AlZnPtNi (P4mm) was studied in r2SCAN, where its ħω_p (intraband, unscreened) equals 6.04 eV, its minimum Drude plasma frequency over polarization directions equals 5.37 eV, its lowest plasmon energy ħω_pl equals 17.48 eV, its LSPR quality factor −ε′/ε″ (λ = 633 nm) equals 0.44, its fraction of incident sunlight absorbed by an opaque specimen equals 36 % and its visible light transmission (VLT) through a 10 nm film equals 38 %.
U₂LiRb₃S₆ (C2/m) was studied in r2SCAN+rVV10, where its μ_0M_s equals 0.14 T and its Fermi-level spin polarization equals 100 %.
Ta₂Ti₂C₃ (C2/m) was studied in r2SCAN, where its Re(ε) at 633 nm equals 4.4 and its imaginary permittivity ε″ at 633 nm equals 21.
Within r2SCAN, AlSc₂ (P6₃/mmc) is found to have a d(log moment)/d(log volume) of 0.74 and a bulk modulus of 73.1 GPa.
TlUCl4 (C2/c) was studied in r2SCAN+U, where its thallium electric field gradient (Vzz) equals 5.71 ×10²¹ V/m² and its electric field gradient asymmetry η at the thallium nucleus equals 0.32.
VCaTlF₆ (Imma) was studied in r2SCAN+U, where its nearest-neighbour V–F distance equals 1.91 angstrom, its nearest-neighbour Ca–F distance equals 2.20 angstrom and its nearest-neighbour Tl–F distance equals 2.83 angstrom.
SnOHBr (C2/m) was studied in r2SCAN+rVV10, where its hole DOS effective mass equals 2.9 m₀, its 300 K effective density of valence-band states NV equals 1.3e+20 cm^-3 and its VB1–VB2 splitting equals 0.18 eV.
CaBiBF₁₀ (P2₁/c) was studied in r2SCAN, where its ΔEf equals -2.90 eV atom⁻¹.